Y4RuCu3 in P4/mmm, (110) surface plane, 7.2 Å film
functional: r2SCAN meta-GGA
mean nearest-neighbour distance: 2.879 Å
vertical distance between the film's topmost and bottommost nuclei: 4.912 Å
smallest interatomic separation: 2.755 Å

Nb2Ru in I4/mmm, (001) surface plane, 14.4 Å film
functional: r2SCAN meta-GGA
mean nearest-neighbour distance: 2.718 Å
vertical distance between the film's topmost and bottommost nuclei: 12.62 Å
smallest interatomic separation: 2.672 Å

LiRuO3 in Pnma, (001) surface plane, 5.0 Å film
functional: r2SCAN meta-GGA
mean nearest-neighbour distance: 1.860 Å
vertical distance between the film's topmost and bottommost nuclei: 4.234 Å
smallest interatomic separation: 1.749 Å

La6In2Sb in P-62m, (10-10) surface plane, 7.5 Å film
functional: r2SCAN meta-GGA
mean nearest-neighbour distance: 3.262 Å
vertical distance between the film's topmost and bottommost nuclei: 5.588 Å
smallest interatomic separation: 3.194 Å

HfPdSi in P-62m, (10-10) surface plane, 18.9 Å film
functional: r2SCAN meta-GGA
mean nearest-neighbour distance: 2.567 Å
vertical distance between the film's topmost and bottommost nuclei: 17.30 Å
smallest interatomic separation: 2.453 Å

Bi2InSbTe6 in Imm2, (010) surface, 6.3 Å film
functional: DFT (PBEsol)
mean nearest-neighbour distance: 2.928 Å
vertical distance between the film's topmost and bottommost nuclei: 3.702 Å
smallest interatomic separation: 2.834 Å

WCo2Ni in I-4m2, (100) surface plane, 3.5 Å film
functional: r2SCAN meta-GGA
mean nearest-neighbour distance: 2.452 Å
vertical distance between the film's topmost and bottommost nuclei: 2.211 Å
smallest interatomic separation: 2.396 Å

Ta2WN3 in P-6m2, (11-20) surface, 5.8 Å film
functional: r2SCAN meta-GGA
mean nearest-neighbour distance: 2.094 Å
vertical distance between the film's topmost and bottommost nuclei: 4.208 Å
smallest interatomic separation: 2.032 Å

Mg3Ga, thin (111)-oriented layer, about 12 Å thick, with In for the outermost Ga
functional: DFT (PBEsol)
mean nearest-neighbour distance: 3.034 Å
vertical height h between the lowest and highest atoms: 10.24 Å
shortest interatomic distance between a substituted site and the remainder of the film: 3.050 Å

HgTlF6 in P-1, ultrathin sheet, 2 layers
functional: rev-vdW-DF2
mean nearest-neighbour distance: 2.079 Å
vertical height h between the lowest and highest atoms: 6.921 Å
average spacing between adjacent layers: 4.119 Å

Ca6Zn5Ga in Cmmm, (010) surface plane, 22.9 Å film
functional: r2SCAN meta-GGA
mean nearest-neighbour distance: 3.102 Å
vertical distance between the film's topmost and bottommost nuclei: 20.75 Å
smallest interatomic separation: 2.995 Å

L10 FeNi in P4/mmm, (110) surface plane, 3.5 Å film
functional: DFT (PBEsol)
mean nearest-neighbour distance: 2.392 Å
vertical distance between the film's topmost and bottommost nuclei: 1.688 Å
smallest interatomic separation: 2.369 Å

BaAuAl2Ge in I4mm, (100) surface plane, 13.3 Å film
functional: r2SCAN meta-GGA
mean nearest-neighbour distance: 2.749 Å
vertical distance between the film's topmost and bottommost nuclei: 11.40 Å
smallest interatomic separation: 2.536 Å

BaAg2GaSn in P4/nmm, (100) surface, 7.1 Å film
functional: r2SCAN meta-GGA
mean nearest-neighbour distance: 2.821 Å
vertical distance between the film's topmost and bottommost nuclei: 5.230 Å
smallest interatomic separation: 2.534 Å

BeCd3S4 in I-42m, (100) surface, 8.4 Å film
functional: HSE06 hybrid DFT
mean nearest-neighbour distance: 2.236 Å
vertical distance between the film's topmost and bottommost nuclei: 8.677 Å
smallest interatomic separation: 2.029 Å

BaRh2Sb in R-3m, (10-10) surface plane, 6.5 Å film
functional: r2SCAN meta-GGA
mean nearest-neighbour distance: 2.703 Å
vertical distance between the film's topmost and bottommost nuclei: 5.309 Å
smallest interatomic separation: 2.515 Å